First-principles data

compound, space group, functional, theoretical bandgap energy [eV]
Pt6Al8Si, R-3, DFT (PBEsol), 0.0